With r2SCAN on HSE06 geometries, we obtain for a manganese-for-hafnium substitution (MnHf) in monoclinic hafnium oxide (charge -1, spin 2, about C1 symmetry, nucleus: Hf with 7 O at 2.04 to 2.27 Å, 3.3 Å from the atom with the most spin) (remark: hardly checked against measurements for such a metal; the isotropic part lacks core polarization) an A_iso(¹⁷⁷Hf) of 2.57 MHz and a dipolar ¹⁷⁷Hf hyperfine coupling constant T (A∥ = a_iso + 2T) of 0.20 MHz.
With DD-PBE0 on HSE06 geometries, we obtain for the hydrogen interstitial (Hᵢ) in hafnium silicate (HfSiO₄) in #141 (charge 0, spin 1/2, about C2 symmetry, nucleus: Hf with 8 O at 2.11 to 2.26 Å, 4.14 Å from the atom with the most spin, mean of 2 alike) (remark: this charge is never the stable one; the isotropic part lacks core polarization) an A_iso(¹⁷⁷Hf) of 12.5 MHz and a dipolar ¹⁷⁷Hf hyperfine coupling constant T (A∥ = a_iso + 2T) of 1.03 MHz.
With r2SCAN on HSE06 geometries, we obtain for a titanium-for-hafnium substitution (TiHf) in HZO (HfZrO₄) in #7 (polar orthorhombic phase, Hf and Zr in alternate (001) planes, charge -2, spin 1, about C1 symmetry, nucleus: Hf with 7 O at 2.06 to 2.29 Å, 3.53 Å from the atom with the most spin) (remark: hardly checked against measurements for such a metal; the isotropic part lacks core polarization) an A_iso(¹⁷⁷Hf) of 2.82 MHz and a dipolar ¹⁷⁷Hf hyperfine coupling constant T (A∥ = a_iso + 2T) of 0.12 MHz.